At the r²SCAN+rVV10 level, the reaction Si-H* + BCl3 → Si-BCl2* + HCl (ligand exchange on a hydrogen-ended surface) on Si0.5Ge0.5(100)-(2×1), with one H on each dimer atom (1.22 nm² cell) (remark: not checked against measurements; one random arrangement of the alloy) shows an adsorption energy before reaction (negative if bound) of -0.28 eV, a reaction energy (from the separated reactants to the separated products) of 0.56 eV, a reaction energy (from the separated reactants to the adsorbed products, before desorption) of 0.38 eV and a desorption energy of the gaseous product of 0.19 eV.
At the ωB97M-V//ωB97X-D3(BJ) level, the gas-phase dissociation Si(nPr)(OMe)2⁺ → Si(OMe)2 + nPr⁺ (rearranged) (remark: not checked against measurements) shows a dissociation energy at 0 K of 2.87 eV.
At the ωB97M-V/C-PCM//B3LYP-D4 level, aqueous-phase acidic Si–Br hydrolysis with H3O⁺ in a SiH(SiH3)2–Br cluster representing silicon after halogen etching (plus 3 explicit H2O, etchant conc. 1 M, proceeding associatively) (remark: this method missed its lab check; probably too high, as the hydronium must stay beside the bond) shows a Gibbs energy barrier at 25 °C (largest rise from the reactants or any minimum reached first) of 70.3 kJ/mol and a log10 of the Eyring rate per bond in s⁻¹ (25 °C, 1 mol/L of etchant) of 0.5.
At the RPBE + defect scattering theory level, Ti on the Si site (Ti_Si) in TiSi2 [Fddd] (cell axes in order of increasing length a, b, c) (remark: not checked against measurements) shows a residual resistivity in the dilute limit (averaged over directions) of 27.2 μΩ cm per at.%.
According to PBEsol, InTaSe2 [P-6m2] (remark: the lattice has imaginary phonons at 295 K in one or more functionals) has a lattice constant a of 3.386 Å and a lattice constant c of 9.262 Å.
According to r²SCAN+rVV10, the ligand transfer O* + NbCl5 → O-NbCl4* + Cl*, which hands Cl to a top Mo atom (originally bonded to 6 O) on clean α-MoO3(010) (surface area of 1.29 nm² per cell) (remark: not checked against measurements; no saddle was found; the slab may be too thin) has an activation barrier (from the adsorbed state) of 1.27 eV and an overall barrier (largest rise from any state to a later one) of 1.27 eV.
At the r2SCAN level, an As-for-N substitution (As_N) in α-Si3N4 [P31c] (Wyckoff position 6c, coordinated by 3 Si at an average distance of 1.73 Å) (remark: this charge state isn't settled; may be far off, from a poor partition) shows a Bader charge of the As atom (defect charge -4) of -1.24 e.
At the r²SCAN-D4//ωB97X-D3(BJ) level, the product complex of the gas-phase ligand exchange Pt(acac)2 + AlCl3 → Pt(acac)Cl + Al(acac)Cl2 (singlet; acac: acetylacetonate) (remark: not checked against measurements) shows an enthalpy at 298 K relative to the separated reactants of -170.4 kJ/mol.
At the scalar-relativistic r²SCAN level, an isolated Pd⁰–Cd⁰ atom pair (lowest electronic state found, head-on collision, vs. center-of-mass energy) (remark: not checked against measurements) shows a distance of closest approach (at 1000 eV) of 0.705 Å and a distance of closest approach (at 3000 eV) of 0.509 Å.
According to ωB97X-D3(BJ), RhCl(PF3) + SiH4 → RhH(SiH3)Cl(PF3) (gas phase, oxidative addition) has a transition-state entropy at 298 K and 1 bar (relative to the separated reactants, triplet path, step 2 of 2) of -124.9 J/(mol K) and a zero-point contribution to the transition-state enthalpy (relative to the separated reactants, triplet path, step 2 of 2) of -2.2 kJ/mol.
At the LAK on r²SCAN geometries level, an O atom (bonded to 2 In and 2 Zn at 1.98 to 2.36 Å) in low-density a-InGaZnO4 (ρ = 5.24 g/cm³) (defect-free, melt-quenched sample 3) (remark: such values missed their lab check; a learned potential made the glass; the sign means little, as η is near 1) shows a quadrupole coupling C_Q of ¹⁷O of 2.33 MHz.
At the PBE0-D3(BJ) level, the gas-phase reaction TaBr4 → TaBr3 + Br shows a Ta-Br distance to the leaving ligand in the reactant of 2.410 Å, a total Wiberg-Mayer bond order to the leaving ligand of 1.10, a relaxed force constant of the bond that breaks of 237 N/m, a Bader charge on the leaving ligand in the reactant of -0.50 e and an electronic dissociation energy to unrelaxed fragments of 423 kJ/mol.
At the rev-vdW-DF2 level, the reaction Al(EtCp)Cl2* → Al(EtCp)Cl* + Cl* on Al/Co-terminated CoAl(110) (remark: this method puts whole depositions too far uphill) shows a reaction energy (each species adsorbed separately) of -0.14 eV.
At the r2SCAN level, a complex of a Ga-for-Al substitution and a H interstitial (Ga_Al–H_i) in alpha-Al2O3 [R-3c] (charge +1, atom: Ga with 6 O at 1.86 to 2.28 Å, part of the defect) shows a Bader charge of Ga (ground state) of 1.98 e.
At the optB88-vdW//rev-vdW-DF2 level, the reaction RuO(MeCp)* → RuO* + (MeCp)* on Ru(0001) (remark: this method puts whole depositions too far uphill) shows a reaction energy (each species adsorbed separately) of 0.00 eV.
At the r2SCAN level, an O atom (bonded to 1 In and 2 Ga; 3.31 Å from the defect) at interstitial H (charge -1; as H on metal; nearest metals In at 1.9 Å, In at 1.9 Å, Ga at 2.8 Å, Ga at 2.9 Å and In at 3.2 Å) in amorphous oxide with a metal composition of In:Ga:Zn = 4:2:3 (remark: not checked against measurements; a learned potential made the glass; usually not the lowest form at this charge; without the cell's charged background, about 0.2 eV higher per unit of positive charge; with the core hole its sign may differ) shows an initial-state O 1s binding-energy shift (relative to its element's mean in the defect-free film) of 0.67 eV and an initial-state O 1s binding-energy shift (relative to the same atom without the defect) of -0.14 eV.
According to CCSD(T)//ωB97X-D3(BJ), gaseous CH2=CMeCOOMe (name: methyl methacrylate) (remark: not checked against measurements; the ion is at best metastable) has an anion vertical detachment energy of 0.05 eV.
According to scalar-relativistic CCSD(T), an isolated pair of neutral V and Tc atoms (lowest electronic state found, relative to the separate atoms) (remark: not checked against measurements) has an interaction energy (0.7 Å apart) of 524.7 eV, an interaction energy (0.8 Å apart) of 290.6 eV, an interaction energy (0.9 Å apart) of 164.3 eV, an interaction energy (1 Å apart) of 93.88 eV and an interaction energy (1.1 Å apart) of 52.81 eV.
According to PBE0-D3(BJ)//ωB97X-D3(BJ), the gas-phase dissociative electron attachment e⁻ + InMe3(NHMe2) → InMe2(NHMe2)⁻ (as loosely held pieces) + CH3 (remark: not checked against measurements) has a thermochemical threshold energy at 0 K of 1.96 eV.
At the PBEsol level, La2Ni2Zn [Immm] (r2SCAN-relaxed structure, a < b < c) shows a mean Fermi velocity of 3.54 ×10⁵ m/s.
At the r2SCAN level, an O atom (bonded to 2 In and 1 Ga at 1.94 to 2.14 Å) in amorphous In-Ga oxide (In:Ga = 2:1) (defect-free, quenched sample 1) (remark: such values missed their lab check; a learned potential made the glass) shows a quadrupole coupling C_Q of ¹⁷O of 4.08 MHz and a field-gradient asymmetry η of 0.52.
At the HSE06 level, a complex of substitutional B and substitutional Zn (B_Si–Zn_Si) in Si (total magnetic moment 1 μB for q = 0 and 0 μB for q = -1) (remark: the spin is unsure; such energies were too low in their lab check) shows a vertical emission energy if radiative (electron capture at charge 0) of 0.77 eV and a vertical photoionization energy (hole release from charge 0) of 0.37 eV.
According to LDA, zirconium-doped wurtzite Al0.75Sc0.25N (6.25% of the cation sites) with 2.08% compensating cation vacancies (zero stress, one Al32Sc12Zr3N48 special quasirandom structure (SQS), single-domain) (remark: not checked against measurements) has an elastic constant C11 of 300 GPa, an elastic constant C12 of 160 GPa, an elastic constant C13 of 134 GPa, an elastic constant C33 of 201 GPa and an elastic constant C44 of 104 GPa.
At the HSE06-D3(BJ)//r²SCAN+rVV10 level, the reaction O-H* + Ru(EtCp)2 → O-Ru(EtCp)* + EtCpH (Ru(EtCp)2 = bis(ethylcyclopentadienyl)ruthenium) at a full inhibitor layer of HCOOH (bound by HCOOH + OH* → CHO2* + H2O; 4.1 per nm²), less one molecule per cell, on a-SiO2 with a surface OH coverage of 4.1 per nm² (A = 1.45 nm² per cell) (remark: not checked against measurements; one patch of a glass that a learned potential made; the slab has a lower form) shows a reaction energy (from the separated reactants to the adsorbed products) of 1.68 eV and a reaction energy (from the separated reactants to the separated products) of 1.75 eV.